According to DFT-LDA, a cell of 16 MgO formula units in the NaCl structure with 1 Be substituting for Mg ((111) film at +2% biaxial strain, space group Cm, pseudocubic axes a ≤ b ≤ c) (remark: the same calculation in PBEsol on the r2SCAN+rVV10 structure missed its lab check) has an optical permittivity along a of 3.16, an optical permittivity along b of 3.17 and an optical permittivity along c of 3.17.

According to GGA-PBEsol, a perovskite cell of 8 BaTiO3 units with 3 of its barium atoms replaced by calcium (one quasi-random cell, stress-free, space group Pmm2, pseudocubic axes a ≤ b ≤ c) (remark: the same calculation in PBEsol on the r2SCAN+rVV10 structure missed its lab check) has an optical permittivity along a of 6.11, an optical permittivity along b of 6.12 and an optical permittivity along c of 5.40.

At the DFT-LDA level, perovskite PbTiO3 ((001) film at +1% biaxial strain, space group Amm2, pseudocubic axes a ≤ b) (remark: the same calculation in PBEsol on the r2SCAN+rVV10 structure missed its lab check) shows an optical permittivity along a of 7.47, an optical permittivity along b of 7.47 and an optical permittivity along c of 7.84.

According to DFT-LDA, Ga/Ta co-substituted rutile TiO2 (1 Ga and 1 Ta per 8 f.u., each replacing one Ti) (lowest arrangement found, stress-free, space group Cm, the ideal rutile cell's axes a ≤ b) (remark: the same calculation in PBEsol on the r2SCAN+rVV10 structure missed its lab check) has an optical permittivity along a of 6.68, an optical permittivity along b of 6.68 and an optical permittivity along c of 7.72.

According to GGA-PBEsol, a coherent, periodic (110) multilayer of perovskite-phase SrTiO3 and BaTiO3 (1 and 3 cation planes in turn, stress-free, space group Pm, pseudocubic axes a ≤ b) (remark: the same calculation in PBEsol on the r2SCAN+rVV10 structure missed its lab check) has an optical permittivity along a of 6.04, an optical permittivity along b of 6.04 and an optical permittivity along c of 6.12.

At the PBEsol on r2SCAN+rVV10 geometries level, anatase-type TiO2 containing 2 interstitial H and 2 Ti-site La for every 8 formula units (lowest arrangement found, stress-free, space group P-1, the ideal anatase cell's axes a ≤ b) (remark: this method missed its lab check; the anatase cell is partly reconstructed) shows an optical permittivity along a of 5.52, an optical permittivity along b of 5.12 and an optical permittivity along c of 4.90.

At the DFT-LDA level, a rutile TiO2 supercell (8 formula units) with 1 Lu substituting for Ti and 1 F for O (lowest arrangement found, stress-free, space group Imm2, the ideal rutile cell's axes a ≤ b) (remark: the same calculation in PBEsol on the r2SCAN+rVV10 structure missed its lab check) shows an optical permittivity along a of 6.48, an optical permittivity along b of 6.48 and an optical permittivity along c of 7.39.

According to DFT-LDA, anatase TiO2 co-doped with 1 Lu and 1 Ta on Ti sites per 8 formula units (lowest arrangement found, stress-free, space group P-4, the ideal anatase cell's axes a ≤ b) (remark: the same calculation in PBEsol on the r2SCAN+rVV10 structure missed its lab check) has an optical permittivity along a of 6.27, an optical permittivity along b of 6.27 and an optical permittivity along c of 5.61.

At the GGA-PBEsol level, rock-salt MgO with 2 Be for Mg in 16 formula units (one quasi-random cell, (111) film at +2% biaxial strain, space group P1, pseudocubic axes a ≤ b ≤ c) (remark: the same calculation in PBEsol on the r2SCAN+rVV10 structure missed its lab check) shows an optical permittivity along a of 3.22, an optical permittivity along b of 3.22 and an optical permittivity along c of 3.24.

At the GGA-PBEsol level, anatase TiO2 with 2 Sc for Ti and 2 interstitial Li in 8 formula units (lowest arrangement found, stress-free, space group P-1, the ideal anatase cell's axes a ≤ b) (remark: the same calculation in PBEsol on the r2SCAN+rVV10 structure missed its lab check; functionals give different space groups) shows an optical permittivity along a of 5.80, an optical permittivity along b of 5.64 and an optical permittivity along c of 5.36.

According to DFT-LDA, F-doped anatase TiO2 with 4 F substituting for O and 1 titanium vacancy per 8 formula units (lowest arrangement found, stress-free, space group P2, the ideal anatase cell's axes a ≤ b) (remark: the same calculation in PBEsol on the r2SCAN+rVV10 structure missed its lab check) has an optical permittivity along a of 5.50, an optical permittivity along b of 5.50 and an optical permittivity along c of 5.19.

At the GGA-PBEsol level, NaCl-type MgO (stress-free, space group Fm-3m, pseudocubic axes a ≤ b ≤ c) (remark: the same calculation in PBEsol on the r2SCAN+rVV10 structure missed its lab check) shows an optical permittivity along a of 3.17, an optical permittivity along b of 3.17 and an optical permittivity along c of 3.17.